r2SCAN+rVV10 run on cluster of 3 Ru atoms on the clean rutile TiO2(110) surface, unreacted with the surface (remark: this method missed its lab check; depends on the slab's thickness) finished: energy of the heaped or upright form less the flat-lying form = 0.38 eV
r2SCAN+rVV10 run on tungsten cluster (n = 5) on a bare alpha-phase Al2O3(0001) substrate, unreacted with the surface (remark: this method missed its lab check; the flat form isn't level) finished: energy of the heaped or upright form less the flat-lying form = -0.79 eV
RPBE run on a 5-atom Al cluster on bare cubic TaN(100), distorted, unreacted with the surface (remark: the same calculation in r2SCAN+rVV10 missed its lab check; a larger cell may hold a lower, longer shape; a soft, vacancy-free slab, unlike the real crystal) finished: energy of the heaped or upright form less the flat-lying form = -0.09 eV
PBEsol run on 4-atom Ni nucleus on a substrate-free MoS2 monolayer with one S vacancy for every 16 top S sites, unreacted with the surface (remark: the same calculation in r2SCAN+rVV10 missed its lab check) finished: energy of the heaped or upright form less the flat-lying form = 0.74 eV
r2SCAN+rVV10 run on In_3 on clean GaN(10-10), unreacted with the surface (remark: this method missed its lab check) finished: energy of the heaped or upright form less the flat-lying form = 1.13 eV
r2SCAN+rVV10 run on a 5-atom Pt cluster on bare TiN(111), ending in Ti, unreacted with the surface (remark: this method missed its lab check; a larger cell may hold a lower, longer shape; the slab's magnetism may be an artefact) finished: energy of the heaped or upright form less the flat-lying form = 3.07 eV
PBEsol run on titanium cluster containing 5 atoms, supported on tungsten(110), unreacted with the surface (remark: the same calculation in r2SCAN+rVV10 missed its lab check) finished: energy of the heaped or upright form less the flat-lying form = 1.97 eV
PBEsol run on Zn_5 cluster on 1L-WSe2, unreacted with the surface (remark: the same calculation in r2SCAN+rVV10 missed its lab check; a larger cell may hold a lower, longer shape) finished: energy of the heaped or upright form less the flat-lying form = 0.01 eV
PBEsol run on 6-atom Ir nanocluster on β-Si3N4(10-10) whose surface holds 4.5 NH2 and 4.5 NH per nm², unreacted with the surface (remark: the same calculation in r2SCAN+rVV10 missed its lab check; may include a change of the surface itself; an atom lies within the surface; the flat form isn't level) finished: energy of the heaped or upright form less the flat-lying form = -0.82 eV
r2SCAN+rVV10 run on a 2-atom Mo cluster on α-cristobalite SiO2(101) with 4.9 single silanols per nm², unreacted with the surface (remark: this method missed its lab check; may include a change of the surface itself; rests on an intact structure that is metastable against reacting with the surface) finished: energy of the heaped or upright form less the flat-lying form = -0.20 eV
PBEsol run on a 5-atom Ag cluster on bare β-Mo2N(001), unreacted with the surface (remark: the same calculation in r2SCAN+rVV10 missed its lab check) finished: energy of the heaped or upright form less the flat-lying form = 1.80 eV
r2SCAN+rVV10 run on silver cluster containing 6 atoms, supported on aluminum(111), unreacted with the surface (remark: this method missed its lab check; a larger cell may hold a lower, longer shape) finished: energy of the heaped or upright form less the flat-lying form = 0.34 eV
r2SCAN+rVV10 run on 4-atom Au cluster on CH3-terminated Si(111), with one CH3 per top-layer Si atom, unreacted with the surface (remark: this method missed its lab check; may include a change of the surface itself; the flat form may be barely stable, or a saddle) finished: energy of the heaped or upright form less the flat-lying form = -0.47 eV
r2SCAN+rVV10 run on cobalt cluster containing 5 atoms, supported on titanium(0001), unreacted with the surface (remark: this method missed its lab check; a larger cell may hold a lower, longer shape; the slab's magnetism may be an artefact; its magnetic state differs between methods) finished: energy of the heaped or upright form less the flat-lying form = 1.35 eV
r2SCAN+rVV10 run on Mo_4 on clean RuO2(110), unreacted with the surface (remark: this method missed its lab check; rests on an intact structure that is metastable against reacting with the surface; the slab's magnetism may be an artefact; the flat form isn't level) finished: energy of the heaped or upright form less the flat-lying form = 0.52 eV
PBEsol run on adsorbed Rh4 cluster on the basal plane of monolayer 1T-PtSe2, unreacted with the surface (remark: the same calculation in r2SCAN+rVV10 missed its lab check; rests on an intact structure that is metastable against reacting with the surface; the flat form isn't level) finished: energy of the heaped or upright form less the flat-lying form = -0.46 eV
rev-vdW-DF2 run on Ru6 cluster adsorbed on the clean (-111) surface of monoclinic ZrO2, unreacted with the surface (remark: the same calculation in r2SCAN+rVV10 missed its lab check; the flat form isn't level) finished: energy of the heaped or upright form less the flat-lying form = -1.86 eV
r2SCAN+rVV10 run on Rh_4 on clean TaC(100), unreacted with the surface (remark: this method missed its lab check) finished: energy of the heaped or upright form less the flat-lying form = 0.94 eV
r2SCAN+rVV10 run on rhodium cluster containing 4 atoms, supported on silver(111), unreacted with the surface (remark: this method missed its lab check; its magnetic state differs between methods) finished: energy of the heaped or upright form less the flat-lying form = 1.02 eV
r2SCAN+rVV10 run on adsorbed Mo6 cluster on the basal plane of monolayer 1T-SnS2, unreacted with the surface (remark: this method missed its lab check; rests on an intact structure that is metastable against reacting with the surface; the flat form isn't level) finished: energy of the heaped or upright form less the flat-lying form = -1.98 eV
HSE06+D3(BJ)//r2SCAN+rVV10 run on Ti_4 on clean AlN(10-10), unreacted with the surface (remark: the same calculation in r2SCAN+rVV10 missed its lab check; the program warned about an electronic state; the flat form isn't level) finished: energy of the heaped or upright form less the flat-lying form = 2.00 eV
PBEsol run on Fe5 cluster adsorbed on graphene, unreacted with the surface (remark: the same calculation in r2SCAN+rVV10 missed its lab check) finished: energy of the heaped or upright form less the flat-lying form = -1.22 eV
r2SCAN+rVV10 run on molybdenum cluster (n = 4) on a bare alpha-phase MoO3(010) substrate, unreacted with the surface (remark: this method missed its lab check; an atom lies within the surface; a larger cell may hold a lower, longer shape; the program warned about an electronic state; the flat form isn't level) finished: energy of the heaped or upright form less the flat-lying form = -0.85 eV
r2SCAN+rVV10 run on Co4 cluster adsorbed on the clean (-111) surface of monoclinic HfO2, unreacted with the surface (remark: this method missed its lab check) finished: energy of the heaped or upright form less the flat-lying form = 0.19 eV